Simulation summary

r2SCAN+SOC run on Sc3SeS2 [Immm, no. 71], neutral Se vacancy defect, 30-atom supercell, elemental reference states (remark: doubtful: it includes the strain energy of another functional's geometry) finished: formation energy E_f = 3.72 eV